DFT results

Q: What does RS-DDH give for AuCaSrAsO₆ in Cm?
A: The computed energy gap is 3.7 eV.